The etch step (*N)2(*NH)Si(SH) + H2O(g) → (*N)2(*NH)Si(OH) + H2S(g) (H2O replacing SH) on β-Si3N4(0001) with 6.0 NH2 and 6.0 NH per nm² (1.50 nm² cell) was studied in rev-vdW-DF2//r2SCAN+rVV10 (remark: not checked against measurements), where its adsorption energy before reaction (negative if bound) equals -0.39 eV, its reaction energy (from the separated reactants to the separated products) equals -0.60 eV, its reaction energy (from the separated reactants to the adsorbed products, before desorption) equals -0.93 eV and its desorption energy of the gaseous product equals 0.33 eV.
Within RPBE//r2SCAN+rVV10, the reaction NH3(g) → NH2* + H* (dissociative adsorption) at the two atoms of one dimer (bare Ge and bare Ge) on hydrogen-passivated (2×1) reconstruction of the silicon (001) surface, outside the reaction site (2.36 nm² surface cell) (remark: not checked against measurements) is found to have an adsorption energy before reaction (negative if bound) of -0.68 eV and a reaction energy (from the separated reactants to the product) of -0.61 eV.
Within HSE06-D3(BJ)//r2SCAN+rVV10 with a ωB97M-V cluster correction, the etch step (*Ge)(*GeH)2GeH + HF(g) → (*GeH)2GeHF + *GeH (HF breaking the Ge-Ge back bond) on H-covered Ge(110) with one adatom bound to each topmost Ge (1.36 nm² surface cell) (remark: not checked against measurements) is found to have an adsorption energy before reaction (negative if bound) of -0.10 eV and a reaction energy (from the separated reactants to the product) of 0.25 eV.
The etch step COF2(g) → COF (on 1 Hf and 1 O) + F (on 2 Hf) (COF2 breaking its C-F bond) on adsorbate-free m-HfO2(001) (1.06 nm² surface cell) was studied in rev-vdW-DF2//r2SCAN+rVV10 (remark: not checked against measurements; the surface is metastable, as it has a lower form), where its adsorption energy before reaction (negative if bound) equals -0.68 eV and its reaction energy (from the separated reactants to the product) equals -3.16 eV.
Within rev-vdW-DF2//r2SCAN+rVV10, the ligand transfer F* + BBr3 → Br* + BFBr2, which hands Br to a top Al atom (originally bonded to 5 F) on α-AlF3(01-12), 5c site (1.92 nm² surface cell) (remark: not checked against measurements) is found to have an adsorption energy before reaction (negative if bound) of -0.84 eV and a reaction energy (from the separated reactants to the adsorbed products, before desorption) of -1.03 eV.
Within rev-vdW-DF2//r2SCAN+rVV10, the reaction O-Ru(EtCp)* + O3 → O-Ru(EtCpO3)* (oxidant's insertion; following O-H* + Ru(EtCp)(dmpd) → O-Ru(EtCp)* + Hdmpd; the grafted Ru is bonded to one O and one OH of the surface; dmpd = 2,4-dimethylpentadienyl) on low-cristobalite SiO2(101) with 4.9 single silanol groups per square nanometre (1.63 nm² surface cell) (remark: not checked against measurements; its electronic state is in doubt; the surface has already gained unpaired spins) is found to have an adsorption energy before reaction (negative if bound) of -1.04 eV.
Within r2SCAN+rVV10, the reaction C2H4(g) → C2H4* (addition to dangling bonds; one C atom bonds to each site) at two neighbouring atoms of a step's edge (bare C and bare C) on otherwise H-covered 4H-SiC(0001) with bilayer steps (2.62 nm² cell) (remark: not checked against measurements) is found to have an adsorption energy before reaction (negative if bound) of -0.24 eV and a reaction energy (from the separated reactants to the product) of -3.06 eV.
Within HSE06-D3(BJ)//r2SCAN+rVV10 with a CCSD(T) cluster correction, the etch step (*Si)2(*SiF)Si• + C2F6(g) → (*Si)2(*SiF)SiF + CF3(CF2)(g) (the dangling bond taking F from C2F6) on Si(100) 2×1 with both atoms of every dimer bearing one F (1.18 nm² surface cell) (remark: not checked against measurements) is found to have an adsorption energy before reaction (negative if bound) of -0.20 eV, a reaction energy (from the separated reactants to the separated products) of -0.31 eV, a reaction energy (from the separated reactants to the adsorbed products, before desorption) of -0.50 eV and a desorption energy of the gaseous product of 0.19 eV.
Within ωB97M-V//r2SCAN+rVV10, the reaction O-H* + SnBr4 → O-SnBr3* + HBr (first ligand exchange) on hydroxylated wurtzite ZnO(0001), with 5.6 bridging OH per nm² (1.08 nm² cell) (remark: not checked against measurements; the polar slab has an unscreened field) is found to have an adsorption energy before reaction (negative if bound) of -2.94 eV, a reaction energy (from the separated reactants to the separated products) of -0.20 eV, a reaction energy (from the separated reactants to the separated products, at the best site found) of -1.24 eV, a reaction energy (from the separated reactants to the adsorbed products, before desorption) of -0.63 eV and a desorption energy of the gaseous product of 0.44 eV.
Within rev-vdW-DF2//r2SCAN+rVV10, the reaction NH3(g) → NH2* + H* (dissociative adsorption; NH2 goes to the Al atom and H to the N atom) at two bonded surface atoms (bare Al and bare N) on unpassivated clean GaN(10-10) surface (1.32 nm² surface cell) (remark: not checked against measurements) is found to have an adsorption energy before reaction (negative if bound) of -1.88 eV.
The reaction SiH4(g) → SiH3* + H* (dissociative adsorption) at the two atoms of one dimer (bare Si and bare Si) on clean Si0.25Ge0.75(001)-2×1, strained to the lattice of Si (−3.0%) (2.36 nm² cell) was studied in rev-vdW-DF2//r2SCAN+rVV10 (remark: not checked against measurements; one random arrangement of the alloy), where its adsorption energy before reaction (negative if bound) equals -0.29 eV and its reaction energy (from the separated reactants to the product) equals -1.89 eV.
Within rev-vdW-DF2//r2SCAN+rVV10, the reaction MoO2Cl2 → MoO2Cl* + Cl* (dissociative adsorption) on bare rutile SnO2(110) (1.29 nm² surface cell) (remark: not checked against measurements; sensitive to the slab's thickness) is found to have an adsorption energy before reaction (negative if bound) of -1.62 eV, a reaction energy (from the separated reactants to the product) of -1.94 eV and a reaction energy (from the separated reactants to the product, at the best site found) of -2.68 eV.
The reaction MoO2Cl2 → MoOCl2* + O* (dissociative adsorption) on Cu(111) surface, no adsorbates or surface termination groups (0.88 nm² surface cell) was studied in RPBE//r2SCAN+rVV10 (remark: not checked against measurements), where its adsorption energy before reaction (negative if bound) equals 0.49 eV.
Within HSE06-D3(BJ)//r2SCAN+rVV10, the ligand transfer F* + Al(CH3)3 → CH3* + AlF(CH3)2, which hands CH3 to a top Al atom (originally bonded to 2 O and 2 F) on surface-fluorinated α-Al2O3(0001), 10.2 F nm⁻² (1.37 nm² surface cell) (remark: not checked against measurements; the starting site has a lower form) is found to have an adsorption energy before reaction (negative if bound) of -1.49 eV, a reaction energy (from the separated reactants to the separated products) of -0.47 eV, a reaction energy (from the separated reactants to the adsorbed products, before desorption) of -1.61 eV and a desorption energy of the gaseous product of 1.13 eV.
The reaction SiH4(g) → SiH3* + H* (dissociative adsorption) at the two atoms of one dimer (bare Si and bare Si) on clean Si(001)-2x1, one subsurface Sn just under the site (2.36 nm² surface cell) was studied in HSE06-D3(BJ)//r2SCAN+rVV10 (remark: not checked against measurements), where its adsorption energy before reaction (negative if bound) equals -0.46 eV and its reaction energy (from the separated reactants to the product) equals -2.31 eV.
Within r2SCAN+rVV10, the ligand transfer F* + HCOOH → HCOO* + HF, which hands HCOO to a top Ga atom (originally bonded to 3 F and 2 O) on fluorinated β-Ga2O3(010) with 11.6×10¹⁴ F/cm² (1.37 nm² surface cell) (remark: not checked against measurements; the surface is metastable, as it has a lower form) is found to have an adsorption energy before reaction (negative if bound) of -1.68 eV, a reaction energy (from the separated reactants to the adsorbed products, before desorption) of -1.68 eV and a reaction energy (from the separated reactants to the separated products, in the surface's lowest form found) of -1.06 eV.
The etch step SOCl2(g) → Cl (on 1 Ti) + SOCl (on 1 O and 1 Ti) (SOCl2 breaking its S-Cl bond) on clean (101) surface of TiO2 (anatase, I4_1/amd) (1.16 nm² surface cell) was studied in rev-vdW-DF2//r2SCAN+rVV10 (remark: not checked against measurements), where its adsorption energy before reaction (negative if bound) equals -0.70 eV and its reaction energy (from the separated reactants to the product) equals -1.05 eV.
The reaction In(CH3)3(g) → In(CH3)2* + CH3* (dissociative adsorption; In(CH3)2 goes to the As atom and CH3 to the Ga atom) at a threefold atom at the trench's edge and the dimer atom that it bears (bare Ga and bare As) on clean (001) surface of GaAs in the β2(2×4) structure (2.55 nm² surface cell) was studied in HSE06-D3(BJ)//r2SCAN+rVV10 (remark: not checked against measurements), where its adsorption energy before reaction (negative if bound) equals -0.86 eV and its reaction energy (from the separated reactants to the product) equals -2.10 eV.
Within HSE06-D3(BJ)//r2SCAN+rVV10, the reaction OH* + CF3COOH → O2CCF3* + H2O (surface group's replacement) on hydroxylated MgO(111), with 13.1 bridging OH per nm² (0.91 nm² cell) (remark: not checked against measurements) is found to have an adsorption energy before reaction (negative if bound) of -0.10 eV, a reaction energy (from the separated reactants to the separated products) of -0.86 eV, a reaction energy (from the separated reactants to the adsorbed products, before desorption) of -1.35 eV and a desorption energy of the gaseous product of 0.49 eV.
Within rev-vdW-DF2//r2SCAN+rVV10, the reaction SiH2Cl2(g) → SiHCl2* + H* (dissociative adsorption; SiHCl2 goes to the As atom and H to the Si atom) at the two atoms of one dimer (bare Si and bare As) on clean Si(001)-2×1 (2.36 nm² cell) (remark: not checked against measurements) is found to have an adsorption energy before reaction (negative if bound) of -0.47 eV and a reaction energy (from the separated reactants to the product) of -1.17 eV.
The reaction O-H* + TaCl5 → O-TaCl4* + HCl (first ligand exchange) on non-crystalline Ta2O5 with 4.7 surface OH per nm² (1.27 nm² surface cell) was studied in ωB97M-V//r2SCAN+rVV10 (remark: not checked against measurements; one patch of a glass that a learned potential made; other bonds change too), where its adsorption energy before reaction (negative if bound) equals -2.61 eV, its reaction energy (from the separated reactants to the separated products) equals -1.61 eV, its reaction energy (from the separated reactants to the adsorbed products, before desorption) equals -2.04 eV and its desorption energy of the gaseous product equals 0.43 eV.
Within rev-vdW-DF2//r2SCAN+rVV10, the reaction SiH2Cl2(g) → SiH2Cl* + Cl* (dissociative adsorption) at the two atoms of one dimer (bare Si and bare Si) on otherwise H-covered Si(001)-2×1, with one Ga atom just under the site (2.36 nm² cell) (remark: not checked against measurements) is found to have an adsorption energy before reaction (negative if bound) of -0.38 eV and a reaction energy (from the separated reactants to the product) of -1.66 eV.
Within rev-vdW-DF2//r2SCAN+rVV10, the reaction NH2* + aniline → NHPh* + NH3 (surface group's replacement) on AlN(10-10) with NH2 and H coadsorbed on all surface Al and N sites, respectively (one per site) (0.93 nm² supercell) (remark: not checked against measurements) is found to have an adsorption energy before reaction (negative if bound) of -0.56 eV, a reaction energy (from the separated reactants to the separated products) of -0.17 eV, a reaction energy (from the separated reactants to the separated products, at the best site found) of -0.25 eV and a reaction energy (from the separated reactants to the adsorbed products, before desorption) of 0.96 eV.
Within HSE06-D3(BJ)//r2SCAN+rVV10, the reaction GeH4(g) → GeH3* + H* (dissociative adsorption; GeH3 goes to the Ga adatom and H to the N rest atom) at an adatom and the nearest rest atom (bare Ga and bare N) on clean GaN(000-1)-(2×2) surface with Ga adatoms (1.05 nm² surface cell) (remark: not checked against measurements) is found to have an adsorption energy before reaction (negative if bound) of -0.67 eV and a reaction energy (from the separated reactants to the product) of -3.51 eV.